First-principles data

atomic C on Ru(10-11) / r2SCAN+rVV10//rev-vdW-DF2 (remark: the same calculation in rev-vdW-DF2 missed its lab check) / energy of formation from CH4(g) and H2(g) 0.51 eV
oxygen interstitial defect in a-In-Ga-O, In/Ga = 3/1, site geometry at q = 0: peroxide, O(1)–Ga 2.07 Å, O(1)–In 2.25, 2.61 Å, O(2)–In 2.05, 2.19 Å, E_F = E_C, ½O2 reference / DD-PBE0 (remark: a learned potential made the glass; not checked against measurements, and a related check on crystals missed; a single hole may be bound too weakly; one site in one model) / E_form, charge state -1 0.37 eV
Rh(111) with adsorbed CH3C(C)CH / rev-vdW-DF2 (remark: this method missed its lab check) / energy of formation from CH4(g) and H2(g) 3.43 eV
CHNH2 on Al-terminated γ-TiAl(110) / rev-vdW-DF2 (remark: this method missed its lab check) / formation energy taking CH4(g), NH3(g) and H2(g) as reference states 1.03 eV
adsorbed Ta(NH2)F5 species on the N-terminated (10-11) facet of ε-phase TaN / r2SCAN+rVV10//rev-vdW-DF2 (remark: the same calculation in rev-vdW-DF2 missed its lab check; a bond is so stretched that an adsorbate may be little more than its pieces; some starts fell apart, so it may be short-lived) / E_form using solid Ta and HF, NH3 and H2 gases as references -10.48 eV
peroxide center from intrinsic hole trapping (q = +2) in amorphous indium-gallium-zinc oxide with a metal atom ratio of 2:3:1, in a few-Å radius around an O site at the VB edge (original nearest neighbors Zn 1.92 Å, Zn 1.94 Å, In 2.02 Å), E_F at the CB edge, perfect film as reference / DD-PBE0 (remark: a learned potential made the glass; not checked against measurements, and a related check on crystals missed; one site in one model) / E_form, charge state +2 4.73 eV
Ti(N(CH3)2)Cl2 adsorbed on Si-terminated C54-TiSi2(111) / rev-vdW-DF2 (remark: this method missed its lab check) / energy of formation from Ti(s), CH4(g), NH3(g), HCl(g) and H2(g) -2.69 eV
CoH(ads) on CoSi2(111) with Si termination / optB88-vdW//rev-vdW-DF2 (remark: the same calculation in rev-vdW-DF2 missed its lab check) / formation energy relative to Co(s) and H2(g) -0.34 eV
AlCl4 on Al/Sc-terminated Al3Sc(111) / RPBE//rev-vdW-DF2 (remark: the same calculation in rev-vdW-DF2 missed its lab check; some starts fell apart, so it may be short-lived) / ΔE_f (vs. Al(s), HCl(g), H2(g)) -4.67 eV
cyclo-CCCHCHCH adsorption structure on NiAl(110) with Al/Ni surface termination / r2SCAN+rVV10//rev-vdW-DF2 (remark: the same calculation in rev-vdW-DF2 missed its lab check) / energy of formation from CH4(g) and H2(g) 7.11 eV
MoCl2 adsorbed on Mo(110) with an I precoverage of 6.2 nm⁻², 1.12 nm² surface supercell / rev-vdW-DF2 (remark: this method missed its lab check on clean surfaces) / ΔE_f (vs. Mo(s), HCl(g), H2(g)) -1.28 eV / change in adsorbate binding energy from the clean surface (positive = weakened, negative = strengthened) 1.64 eV
near-interface V_Si in the Si(001)/SiO2 system, interface model 3, in Si, 3.3 Å from interface 2, site coordinated by 4 Si, E_F at the Si VBM, chemical potential referenced to Si / HISS (remark: one site in one model; a nearby site is lower; a lower state of another sort isn't counted; includes a wider rearrangement of the stack; not checked against measurements) / E_form(q = -1) 5.29 eV
Cl occupying the oxygen site in amorphous 3:1:1 In-Ga-Zn oxide, n-type limit (E_F at the CBM), chemical potentials set by ½Cl2 and ½O2, original first shell of the O site: Zn at 2.07 Å, In at 2.12, 2.16 and 2.22 Å / r2SCAN (remark: a learned potential made the glass; not checked against measurements; one site in one model; the ion has left its site, so it's more like an interstitial near a neutral vacancy; in a larger cell the conduction band may take its electrons) / E_form, charge state -1 4.09 eV
interstitial Cl in amorphous In-Ga-Zn oxide (In:Ga:Zn = 5:1:6), at a site where it rests at charge -1 as a chloride ion, with Cl bonded to Ga at 2.56 Å, Zn at 2.61 Å, Zn at 2.75 Å, In at 2.87 Å, In at 2.97 Å, Fermi level at the conduction band minimum, against ½Cl2 / HSE06 (remark: a learned potential made the glass; not checked against measurements; one site in one model) / E_form, charge state -1 -0.59 eV
interstitial Cl in a non-crystalline In-Ga-Zn mixed oxide (In:Ga:Zn = 1:3:2 by moles of metal), where at net charge -1 it sits as a chloride ion forming a 2.39 Å Cl–Ga bond plus 2.49 Å and 2.64 Å Cl–Zn bonds, electron chemical potential at the CBM, referred to (1/2)Cl2 / HSE06 (remark: a learned potential made the glass; not checked against measurements; one site in one model) / E_form, charge state -1 -1.03 eV
amorphous indium zinc oxide (2:1 In:Zn) with one O replaced by N, substituting for O that had In neighbors at 2.09, 2.22 and 2.25 Å and one Zn at 2.47 Å, Fermi energy at the conduction band edge, with respect to ½N2 and ½O2 / HISS (remark: a learned potential made the glass; not checked against measurements, and a related check on crystals missed; one site in one model; includes a lasting rearrangement of the glass) / E_form, charge state -1 3.53 eV
Zr(CH3)Cp adsorbed on Si-terminated ZrSi2(021) (axes c < a < b) / optB88-vdW//rev-vdW-DF2 (remark: the same calculation in rev-vdW-DF2 missed its lab check) / ΔE_f (vs. Zr(s), CH4(g), H2(g)) 3.49 eV
peroxide center from intrinsic hole trapping (q = +2) in amorphous indium-gallium-zinc oxide with a metal atom ratio of 1:2:1, VBM-site average, E_F = E_CBM, vs. defect-free film / HISS (remark: a learned potential made the glass; not checked against measurements, and a related check on crystals missed) / E_form, charge state +2 4.59 eV
Cu(111) with adsorbed CCHCHO / r2SCAN+rVV10//rev-vdW-DF2 (remark: the same calculation in rev-vdW-DF2 missed its lab check) / formation energy taking CH4(g), H2O(g) and H2(g) as reference states 5.39 eV
Co(0001) with adsorbed CH3O / rev-vdW-DF2 (remark: this method missed its lab check) / formation energy taking CH4(g), H2O(g) and H2(g) as reference states 0.34 eV
niobium monocarbide in Fm-3m, neutral C vacancy defect (Vac_C), rich conditions defined by equilibrium with the elemental solids or by vacancy formation energies falling to zero, other intermetallic or compound phases disregarded / optB86b-vdW on r2SCAN geometries (remark: not checked against measurements) / energy of formation at Nb-rich chemical potentials 0.00 eV / energy of formation at C-rich chemical potentials 0.12 eV
CH3CH(CH3)NH on Ni/Si-terminated NiSi(111) / optB88-vdW//rev-vdW-DF2 (remark: the same calculation in rev-vdW-DF2 missed its lab check) / formation energy taking CH4(g), NH3(g) and H2(g) as reference states 0.70 eV
Mo(HF)(NH)F4 adsorbed on the Mo/N-terminated (001) surface of β-Mo2N / rev-vdW-DF2 (remark: this method missed its lab check; a bond is so stretched that an adsorbate may be little more than its pieces; some starts fell apart, so it may be short-lived) / E_form using solid Mo and HF, NH3 and H2 gases as references -4.30 eV
O vacancy near the interface of monoclinic HfO2(001) on amorphous SiO2, 2.0 Å into the amorphous SiO2 from interface 1, at a site bonded to 2 Si, Fermi level at the VBM of monoclinic HfO2, against O2 molecules / HSE06 (remark: one site in one model; a nearby site is lower; a lower state of another sort isn't counted; not checked against measurements) / E_form(q = 0) 5.42 eV
amorphous indium gallium oxide (1:2 In:Ga) with one O replaced by Cl, where the host O had bonds of 1.82 Å to Ga and 2.10 and 2.21 Å to In, Fermi level at the bottom of the conduction band, with respect to 1/2 Cl2 and 1/2 O2 / HISS (remark: a learned potential made the glass; not checked against measurements; one site in one model) / E_form, charge state +1 1.84 eV
oxygen vacancy (V_O) close to the interface between amorphous HfO2 and amorphous InGa3Zn2O8, d = 0.2 Å from interface 1 into a-HfO2, first shell 2 Hf / 1 In, E_F = E_V (a-InGa3Zn2O8), μ ref. O2 molecule / HSE06 (remark: one site in one model; includes a wider rearrangement of the stack; a lower structure may be missing; not checked against measurements) / E_form(q = +2) -3.72 eV
fluorine interstitial defect in a-In-Ga-O, In/Ga = 2/1, site where it relaxes to a fluoride ion in the -1 charge state, d(F–Ga) = 2.07 Å, d(F–In) = 2.24, 2.29 Å, E_F = E_C, μ_F = ½E(F2) / DD-PBE0 (remark: a learned potential made the glass; not checked against measurements; one site in one model) / E_form, charge state -1 -2.35 eV
W(110) with adsorbed Si(CH3)(OH) / r2SCAN+rVV10//rev-vdW-DF2 (remark: the same calculation in rev-vdW-DF2 missed its lab check) / reaction energy of formation from gaseous CH4, SiH4, H2O and H2 -2.37 eV
cyclo-CCCH2CHCHCHCHCH2 adsorption structure on IrAl(110) with Al/Ir surface termination / optB88-vdW//rev-vdW-DF2 (remark: the same calculation in rev-vdW-DF2 missed its lab check) / energy of formation from CH4(g) and H2(g) 7.58 eV
amorphous indium zinc oxide (1:1 In:Zn) with one O replaced by Cl, n-type limit (E_F at the CBM), chemical potentials set by ½Cl2 and ½O2, original first shell of the O site: Zn at 1.93 Å, In at 2.11, 2.13 and 2.62 Å / HISS (remark: a learned potential made the glass; not checked against measurements; one site in one model; in a larger cell the conduction band may take its electrons; includes a lasting rearrangement of the glass) / E_form, charge state -1 2.65 eV
Ir(111) with adsorbed IrH(PF3) / optB88-vdW//rev-vdW-DF2 (remark: the same calculation in rev-vdW-DF2 missed its lab check; some starts fell apart, so it may be short-lived) / E_form using solid Ir and HF, PH3 and H2 gases as references -2.33 eV
one added water molecule (whole or as two hydroxyls) in amorphous In-Zn oxide (In:Zn = 1:3), mean over sites beside voids, Fermi level at the conduction band minimum, against water vapour / r2SCAN (remark: a learned potential made the glass; not checked against measurements, and a related check on crystals missed; without dispersion) / formation energy (charge 0, as two hydroxyls) -1.05 eV